First-principles data

Zr3O3N2 [Cmcm], N on O's site, site 4c at 0 0.75 0.25, in the growth that favours it most by r²SCAN with HSE06 band edges (remark: further charges may be stable) => formation energy at the VBM for charge state 0 1.89 eV, formation energy at the VBM for charge state -1 2.32 eV
BaZnF4 [Cmc21], Ba vacancy, in the growth that favours it most by r²SCAN with HSE06 band edges (remark: further charges may be stable) => formation energy at the VBM for charge state -1 3.47 eV, formation energy at the VBM for charge state -2 5.71 eV
monoclinic gallium(III) telluride (Ga₂Te₃) [C2/m, No. 12] by r²SCAN+rVV10 => E_exf 15.0 meV Å⁻², per-atom exfoliation energy 66 meV per atom, monolayer ionization energy 4.79 eV
MgCdSi2As4 [I-4], Si vacancy, site 2d at 0 0.5 0.75 by r²SCAN with HSE06 band edges (remark: further charges may be stable) => E(+2/+1) - E_VBM 0.52 eV, E_CBM - E(+2/+1) 1.36 eV, E(+1/0) - E_VBM 0.53 eV, E_CBM - E(+1/0) 1.35 eV, E(0/−3) - E_VBM 1.33 eV, E_CBM - E(0/−3) 0.56 eV